First-principles data

Compound; Symmetry; Case; lab value; Theory; Remark; Result
BaVO3Cl; Pnma; F substituting for O (2-fold site), 1 in 24; -; hybrid DFT (HSE06); -; "lattice parameter a 10.56 Å; b-axis lattice constant 5.259 Å; cell length c 7.445 Å; average distance from the dopant site to its nearest neighbor 1.761 Å; relative change in mean atomic volume 0.179 %"
hexagonal Mg2RuIn; P6_3/mmc, no. 194; (0001) slab, film thickness 12.5 Å; -; rMS-RPBEl; -; work function 3.18 eV
monoclinic Ti4Si3Ge; P2/m, no. 10; -; -; DFT-PBEsol; -; mean density of states in a window of roughly ±0.4 eV centred on E_F 0.581 states/eV per atom
monoclinic Cs2KRbTe2Se4; Cm, no. 8; -; -; DFT (LDA); -; effective mass of electrons 0.60 m_e
tetragonal nickel disilicide (NiSi2); I4/mmm, no. 139; cobalt substituting for nickel (Co_{Ni}), doped at 1 in 8, biaxially strained by -0.75% in the (001) plane; -; DFT (LDA); -; energy of substitution -0.73 eV
trigonal HfTiNbN3; P3m1, no. 156; (11-20) slab, film thickness 9.3 Å; -; DFT (r2SCAN); -; "average nearest-neighbor distance ⟨d_NN⟩ 2.072 Å; film thickness t from the outermost nuclear positions 7.839 Å; minimum distance between any two atoms 1.965 Å"
Heusler TiCo2Al; -; tantalum substituting for cobalt (Ta_{Co}), 6.25% Ta substitution; -; DFT (r2SCAN); doubtful; "mean density of states in a window of roughly ±0.4 eV centred on E_F 0.353 states/eV per atom; near-E_F spin polarization 56.91 %; net spin magnetisation per cell 10 μB; maximum local spin moment 1.084 μB"
trigonal Zr3Pt2PdZn3; P31m, no. 157; mercury substituting for zinc (Hg_{Zn}), 1 in every 9 substituted; -; DFT (LDA); -; mean density of states in a window of roughly ±0.4 eV centred on E_F 0.639 states/eV per atom
monoclinic Ba4TeI4; C2/m, no. 12; (010) slab, film thickness 7.3 Å; -; DFT-PBEsol; -; work function 2.20 eV
CaMgAgAu4; I-4m2; -; -; BEEF-vdW; -; V/N 20.8 Å³/atom
orthorhombic Fe3Co4NiB4; Cmm2, no. 35; neutral nickel antisite on the cobalt site (Ni_{Co}) (next to 4 B, 3 Co, 5 Fe and 3 Ni), 36 atoms per supercell, pure elements as reference; -; DFT-PBEsol; -; formation energy 0.09 eV
tetragonal NbAu2Zn3; P4/mmm, no. 123; -; -; WC; doubtful: it includes the strain energy of another functional's geometry; E_f -0.18 eV per atom
monoclinic In5GaTeSe5; Cm, no. 8; -; -; HISS; -; effective mass of electrons 0.15 m_e
NiZn2Al6; P-62m; (10-10) surface, 17.9 Å film; -; HSE12s; -; calculated band gap 0.00 eV
hexagonal Pd6SnSb2; P-62m, no. 189; (10-10) slab, film thickness 19.3 Å; -; WC; -; work function 4.59 eV
monoclinic Rb2KTlI4; P2/m, no. 10; neutral thallium vacancy defect (Vac_{Tl}), calculated in a cell of 32 atoms; -; DD-r2SCANH; doubtful: the run may have ended in a false, metastable or unconverged electronic or spin state; calculated electronic gap between occupied and empty levels 0.000 eV
monoclinic Ge3SiC; C2/m, no. 12; neutral germanium vacancy defect (Vac_{Ge}) (next to 1 C), calculated in a cell of 30 atoms; -; DFT (r2SCAN); -; mean density of states in a window of roughly ±0.4 eV centred on E_F 0.190 states/eV per atom
orthorhombic Co7Ni5; Pmm2, no. 25; neutral cobalt vacancy defect (Vac_{Co}) (site 2 of 5), cobalt-rich, 36 atoms/cell; -; DFT (r2SCAN); -; formation energy 1.74 eV
15R-zinc sulfide; R3m, no. 160; antimony substituting for sulfur (Sb_{S}) (site 4 of 5), 20% Sb substitution; -; PBE0; -; calculated electronic gap between occupied and empty levels 0.000 eV
tetragonal Zr5Ti2N7; I4/mmm, no. 139; tantalum substituting for zirconium (Ta_{Zr}) (site 2 of 3), 4% Ta substitution; -; DFT (r2SCAN); -; "lattice parameter a 3.183 Å; cell length c 31.47 Å; mean dopant–neighbour distance over the 6 closest atoms 2.229 Å; relative change in mean atomic volume -0.431 %"
monoclinic InGaSe2; C2/m, no. 12; -; -; HSE06+D3; -; "lattice parameter a 34.26 Å; b-axis lattice constant 3.889 Å; cell length c 6.775 Å; D_calc 5.129 g/cm³; average nearest-neighbor distance ⟨d_NN⟩ 2.511 Å; β angle of the conventional unit cell 100.7 deg"
cubic neodymium stannate (Nd2Sn2O7); Fd-3m, no. 227; sulfur substituting for oxygen (S_{O}) (next to 4 Nd), 1 in every 28 substituted; -; OFR2; doubtful: it includes the strain energy of another functional's geometry; energy of substitution 5.32 eV
CoAg3Cu2; C2/m; -; -; DFT-PBEsol; -; minimum distance between any two atoms 2.477 Å
NiAgCu3; R3m; (11-20) surface, 6.5 Å film; -; DFT-PBEsol; -; calculated band gap 0.00 eV
baddeleyite-type TaNO; -; -; band gap 2.4 eV; vdW-DF-C09; -; "calculated widest DOS gap near the Fermi level E_F 1.852 eV; calculated electronic gap between occupied and empty levels 1.852 eV"
FrAt; Pm-3m; neutral At vacancy, 32-atom cell; -; hybrid DFT (HSE06); doubtful; net spin magnetisation per cell 1 μB
monoclinic Mo3S3SeTe2; Cm, no. 8; free-standing 2D crystal, 2 layers thick; -; HSE06+D3; -; calculated band gap 1.02 eV
Fe4As3PSe4; P1; -; -; MACE-MPA-0 (machine-learned potential); -; "G_H 99.13 GPa; polycrystalline Young's modulus (Hill) 237.1 GPa; highest Gamma-point phonon wavenumber of the calculated cell 294.7 cm^-1; alloy formation enthalpy from the P21/c parent compounds FePSe and FeAsSe 9.877 meV per atom; Poisson's ratio (Voigt–Reuss–Hill average) 0.196; polycrystalline longitudinal elastic wave velocity v_l 6.063 km/s"
orthorhombic FeCo5Pt4; Amm2, no. 38; -; -; DFT (r2SCAN); -; E_f -0.06 eV per atom
orthorhombic SnGeTe3; Ima2, no. 46; indium substituting for tin (In_{Sn}), 1 in every 6 substituted; -; DFT (LDA); -; mean density of states in a window of roughly ±0.4 eV centred on E_F 0.363 states/eV per atom
trigonal K2Pb2AsSb; P3m1, no. 156; (11-20) slab, film thickness 6.6 Å; -; DFT-PBEsol; -; E_vac − E_VBM 3.40 eV
rhombohedral BaPd2Ga; R-3m, no. 166; -; -; PET-OMat-S (machine-learned potential); -; V/N 24.4 Å³/atom